Formula; Space group; System; Method; Remark; Result
loss of one H atom from adsorbed CH3C(CH2)NCH to the surface, forming CH2C(CH2)NCH* and H*, on Si-terminated CoSi2(111); -; -; RPBE//rev-vdW-DF2; -; transition-state energy relative to the adsorbed reactant 1.32 eV
Si(100)-(2×1), with one H on each dimer atom; -; "bis(ethylcyclopentadienyl)ruthenium adsorbed on a full inhibitor layer of butylphosphonic acid (bound by BuPO3H2 + H* → PC4H10O3* + H2; 5.1 per nm²), less one molecule per cell,, 1.18 nm² cell"; rev-vdW-DF2//r²SCAN+rVV10; not checked against measurements; energy of molecular adsorption, with negative values meaning bound -0.67 eV
2H-tungsten diselenide; P63/mmc, No. 194; complex of N replacing Se and O replacing Se, 2H polytype, at the measured lattice, charge -1, atom: W with 1 N at 2.02 Å, 1 O at 2.09 Å and 4 Se at 2.54 to 2.55 Å, 2.0 Å from the defect; PBEsol ΔSCF on r²SCAN geometries; such values missed their lab check, which had only other elements; binding-energy shift of the W 4f photoemission peak from its position in the defect-free material -0.09 eV
Si-N bond-breaking reaction in wet etching of silicon nitride by aqueous F⁻ (cluster model Si(OH)3-NH2); -; 1 further explicit water, etchant at 1 mol/L, associative path; DLPNO-CCSD(T)/CBS//B3LYP-D4 plus ωB97M-V/SMD solvation; "this method missed its lab check; with so few waters the separated reactants lie too high, so the etchant seems too reactive; ωB97M-V's Si-N barriers are far below those from measured etch rates"; "Δ‡G at 25 °C (greatest increase from the reactants or any preceding local minimum) 23.3 kJ/mol; common logarithm of the transition-state theory (TST) rate per bond per second in 1 molar etchant at 25 °C 8.7"
one Sn adatom on free-standing monolayer h-BN with a four-atom hole (one N and its three neighbours) whose 6 rim atoms each carry one H; -; where it lands, in a periodic sheet of 74 atoms; HSE06+rVV10 on r²SCAN+rVV10 geometries; -; "top filled electronic level, measured from the vacuum level on the side where the atom sits -4.38 eV; LUMO energy relative to the vacuum level on the atom's side -2.30 eV"
(11-22) twin grain boundary in WC-structured WC; -; -; r2SCAN meta-GGA; not checked against measurements; work of separation of the interface 4.94 J m⁻²
the reaction IrO(CH2CHCH2)* → IrO* + CH2CHCH2* on Ir(211); -; -; r²SCAN+rVV10//rev-vdW-DF2; the same calculation in rev-vdW-DF2 missed its lab check; transition-state energy relative to the adsorbed reactant 0.30 eV
gaseous Co(CO)2(NO)(NCMe); -; name: (acetonitrile)dicarbonyl(nitrosyl)cobalt; ωB97X-D3(BJ); -; "distance from the cobalt centre to a ligand carbon atom 1.844 Å; shortest Co–N bond length (central atom to ligand) 1.710 Å; maximum centre-to-ligand Co–N distance 2.014 Å; C-Co-C bond angle 103 °; min ∠C-Co-N 101 °; maximum bond angle θ(C-Co-N) 118 °"